Calculated properties

reaction Ru(EtCp)(dmpd)* + H* → Ru(dmpd)* + EtCpH* on Ru(0001) precovered with 5.0 H per nm², 1.59 nm² cell, EtCpH: 1-ethylcyclopentadiene, dmpd: 2,4-dimethylpentadienyl by optB88-vdW//rev-vdW-DF2 (remark: the same calculation in rev-vdW-DF2 missed its lab check on clean surfaces' barriers; the search may have missed a lower arrangement of the layer; the path may rise further; only an estimate, as no saddle converged) -> activation barrier from the separately adsorbed reactants 1.00 eV
elementary step MoHF$_4$* + H* → MoF$_4$* + H$_2$* on Mo(110) by RPBE//rev-vdW-DF2 (remark: only an estimate, as no saddle converged) -> activation barrier from the separately adsorbed reactants 2.01 eV
the reaction HCOOH* + Cl* → HCOO* + HCl* on Rh(211) by rev-vdW-DF2 (remark: this method missed its lab check; freeing the products takes more than this barrier; a reactant or product has no intact minimum) -> activation barrier from the separately adsorbed reactants 0.89 eV